1. NiTeO4 (space group P21/c), neutral missing O atom (v_O): DFT (r2SCAN) change of the net moment by a vacancy 0.00 μB